HSE06 on r²SCAN geometries gives an H atom (neighbours Ga at 1.60 Å (which has 3 O), In at 2.14 Å (5 O); nearest O at 2.54 and 2.58 Å) at interstitial H (charge -1; as H on metal; nearest metals Ga at 1.6 Å, In at 2.1 Å, Ga at 2.9 Å, Ga at 3.3 Å and Ga at 3.7 Å) in amorphous In-Ga-Zn-O (In:Ga:Zn = 2:1:1) (remark: such values missed their lab check, which had only other elements; a learned potential made the glass; usually not the lowest form at this charge; includes a lasting rearrangement of the glass) a quadrupolar coupling C_Q(²H) of 0.066 MHz and a quadrupolar asymmetry parameter η_Q of 0.29.
CCSD(T)//PBE0-D3(BJ) gives the gas-phase reaction TaMe5 + H2S → TaMe4(SH) + CH4 (remark: not checked against measurements) a ΔrH(298 K) of -128.9 kJ/mol.
r²SCAN+rVV10 predicts that a single adatom of W on Ta(110) with one quarter of its top-layer sites taken by Sn (remark: the added element's arrangement is assumed) has an energy change on exchange with a top-layer atom of -2.168 eV.
B2GP-PLYP-D3(BJ)//ωB97X-D3(BJ) gives the electron-induced heterolytic cleavage MoF₂ → MoF⁺ + F⁻ in the gas phase (remark: not checked against measurements) an E_th (thermochemical, 0 K) of 9.82 eV.
r²SCAN on r²SCAN+rVV10 geometries predicts that a Hf atom (in Cl3Hf; bonded to 3 Cl, and to 2 O of the surface) of the adsorbed product of the step HfCl4 → HfCl3* + Cl* on pristine (0001) facet of hexagonal-phase La₂O₃ (surface concentration Γ = 0.83 nm⁻²) (remark: the product may have lower forms) has a Bader atomic charge q(Hf) in the electronic ground state of 2.41 e.
HSE06-D3(BJ)//r²SCAN+rVV10 with a CCSD(T) cluster correction gives the etch step (*Si)Si(OH)3 + H2O(g) → *SiH + Si(OH)4(g) (H2O breaking the last Si-Si back bond; once the site has reacted with 2 H2O) on H-terminated Si(111) (one H per surface Si atom) (computational cell spanning 1.15 nm² in the surface plane) (remark: not checked against measurements; may include the relief of strain in an etched pit) an energy of the separated products relative to the separated reactants of -1.44 eV, an E(adsorbed products) − E(separated reactants) of -1.90 eV and an energy required to desorb the volatile reaction product of 0.46 eV.
r²SCAN+rVV10 gives wurtzite AlN co-doped with Be (16.7% of cation sites) and Hf (16.7% of cation sites) (σ = 0, monodomain, single SQS configuration, Al₃₂Be₈Hf₈N₄₈) (remark: this method missed its lab check) a d33 of 14.0 pm/V, a d31 of -5.1 pm/V, a d15 of -1.2 pm/V and a d33,f of a substrate-clamped film along the c axis of 9.06 pm/V.
HSE06-D3(BJ) on r²SCAN+rVV10 geometries predicts that monolayer GaSe-type AlS on a polar monolayer of CuInP2S6 (√3×√3 on 1×1 cells, rotated by 30°, the polar layer strained to fit, the polar layer's dipole away from GaSe-type AlS, which lies on its side without the Cu) (remark: not checked against measurements) has an electrostatic potential step ΔV (upper minus lower vacuum) of -0.495 V.
rev-vdW-DF2 predicts that crystalline SiBr₄ (molecular crystal, space group Pa-3, 8 formula units per primitive cell) (remark: this method missed its lab check on differences between like compounds) has a zero-point energy change on sublimation of -1.2 kJ/mol.
HSE06 on r²SCAN geometries predicts that a Ga atom (neighbours O at 1.84, 1.87 and 1.87 Å; nearest metal Ga at 3.17 Å; 1.9 Å from the defect) with the most spin in its sphere at an O vacancy (charge +1; the missing O was bonded to 1 In, 1 Ga and 1 Zn; nearest metals Ga at 1.9 Å, Zn at 2.5 Å, In at 2.6 Å, In at 3.1 Å and Ga at 3.4 Å) in amorphous In-Ga-Zn-O (In:Ga:Zn = 3:2:1) (remark: a learned potential made the glass; it may ionize in a larger cell; this form is never the stable one in HSE06) has a spin-up minus spin-down s-electron count in the atomic PAW sphere of 0.134 electrons, a p-orbital spin population in the atom's PAW sphere of 0.115 electrons and a d contribution to the atomic spin moment inside the PAW sphere of 0.006 electrons.
r²SCAN+rVV10 predicts that the reaction F* + HfCl4 → Cl* + HfFCl3 on a-Al₂O₃ with 7.2 F/nm² (cell footprint 1.11 nm²) (remark: this method missed its lab check on barriers; a higher saddle may lie on the way; a lower path may exist; includes a rearrangement of the surface; one patch of a glass that a learned potential made; other bonds change too; the saddle may be that of another motion; the slab has a lower form) has a transition-state energy relative to the adsorbed state of 0.85 eV.
LAK on r²SCAN geometries predicts that an O atom (bonded to 2 In and 2 Zn; 2.24 Å from the defect) at an O vacancy (charge +2; the missing O was bonded to 1 In and 4 Zn; nearest metals Zn at 2.0 Å, Zn at 2.0 Å, In at 2.3 Å, Zn at 2.8 Å and Zn at 2.9 Å) in amorphous In-Zn-O with In:Zn = 1:3 (remark: such values missed their lab check; a learned potential made the glass) has an oxygen-17 quadrupolar coupling C_Q of 1.37 MHz.
DFT (PBEsol) predicts that SrTiO₃ in its perovskite form ((110) film at +2% biaxial strain, space group Cc, pseudocubic axes a ≤ b) (remark: the same calculation in PBEsol on the r2SCAN+rVV10 structure missed its lab check) has a high-frequency dielectric constant along a of 5.94, a relative permittivity at optical frequencies for E ∥ b of 5.94 and a high-frequency relative permittivity parallel to the c axis of 5.74.
transition-state theory on rev-vdW-DF2//r²SCAN+rVV10 gives (tert-butyl)(dimethylamino)dimethylsilane adsorbed on Cu (111), bare (cell footprint 0.88 nm², gas pressure set to 10 Pa) (remark: this method missed its lab check on desorption) a lg θ_eq for molecular adsorption at 250 °C, with no reactions considered of -7.0.
r2SCAN meta-GGA predicts that interstitial N next to interstitial N in 4H-SiC (space group P63mc) (4H polytype, charge 0, C1 symmetry, atom: the defect's N with the longer distance to its nearest C, with 2 C and 1 Si as neighbours) has an Einstein frequency along the stiffest axis (all other atoms fixed) of 1102 cm-1, a ν̃_E (intermediate-stiffness axis, all other atoms fixed) of 771 cm-1 and a lowest vibrational wavenumber from the single-atom partial Hessian (all other atoms frozen) of 349 cm-1.
RPBE-D3//r²SCAN+rVV10 gives O2 adsorbed on hydroxylated monoclinic HfO2(-111), with 2.3 terminal OH and 2.3 bridging OH per nm² (coverage 0.76 per nm², intact) (remark: not checked against measurements) an E_slab+ads − E_slab − E_ads,free of -0.10 eV.